DFT results

formula; space group; system; functional; remark; result
Mg₃SeS₂; Cc; holes; HSE06+SOC; -; "highest power factor over relaxation time (300 K) 12 ×10¹⁰ W/(m K² s); highest power factor over relaxation time (600 K) 24 ×10¹⁰ W/(m K² s); highest power factor over relaxation time (900 K) 30 ×10¹⁰ W/(m K² s)"
defect chalcopyrite CdAl2Se4; I-4; electrons; HSE06+SOC; -; "highest power factor over relaxation time (300 K) 1.9 ×10¹⁰ W/(m K² s); highest power factor over relaxation time (600 K) 5.3 ×10¹⁰ W/(m K² s); highest power factor over relaxation time (900 K) 10 ×10¹⁰ W/(m K² s)"
MgP4; P21/c; electrons; HSE06+SOC; -; "highest power factor over relaxation time (300 K) 6.9 ×10¹⁰ W/(m K² s); highest power factor over relaxation time (600 K) 18 ×10¹⁰ W/(m K² s); highest power factor over relaxation time (900 K) 29 ×10¹⁰ W/(m K² s)"
La6MgSn2S14; P3; holes; r²SCAN+SOC; -; highest power factor over relaxation time (with a coefficient of at least 100 microvolt per K, 300 K) 4.4 ×10¹⁰ W/(m K² s)
CuIn₃Sb₂Te₂; P-4m2; electrons; r²SCAN+SOC; The undoped crystal's own electrons and holes change the coefficient by 10 μV/K or more up to 10¹⁸ per cm³ at 600 K and up to 10¹⁹ at 900 K, and the second set's often at heavier doping and lower temperature too. Those values hang on the gap, and on giving electrons and holes the same relaxation time. r2SCAN usually makes a gap too narrow; "highest power factor over relaxation time (300 K) 2.9 ×10¹⁰ W/(m K² s); highest power factor over relaxation time (600 K) 12 ×10¹⁰ W/(m K² s); highest power factor over relaxation time (900 K) 27 ×10¹⁰ W/(m K² s)"
Sr3MoO6; C2/m; holes; r²SCAN+SOC; -; "highest power factor over relaxation time (300 K) 13 ×10¹⁰ W/(m K² s); highest power factor over relaxation time (600 K) 25 ×10¹⁰ W/(m K² s); highest power factor over relaxation time (900 K) 28 ×10¹⁰ W/(m K² s)"
Li6Nb2O7; P-1; holes; r²SCAN+SOC; The undoped crystal's own electrons and holes change the coefficient by 10 μV/K or more up to 10¹⁹ per cm³ at 600 K and up to 10²⁰ at 900 K, and the second set's often at heavier doping and lower temperature too. Those values hang on the gap, and on giving electrons and holes the same relaxation time. r2SCAN usually makes a gap too narrow. HSE06 gives these bands a gap of 1.28 eV; "highest power factor over relaxation time (300 K) 24 ×10¹⁰ W/(m K² s); highest power factor over relaxation time (600 K) 45 ×10¹⁰ W/(m K² s); highest power factor over relaxation time (900 K) 55 ×10¹⁰ W/(m K² s)"
zircon-type HoPO₄; -; electrons; r²SCAN+SOC; -; "highest power factor over relaxation time (300 K) 22 ×10¹⁰ W/(m K² s); highest power factor over relaxation time (600 K) 48 ×10¹⁰ W/(m K² s); highest power factor over relaxation time (900 K) 67 ×10¹⁰ W/(m K² s)"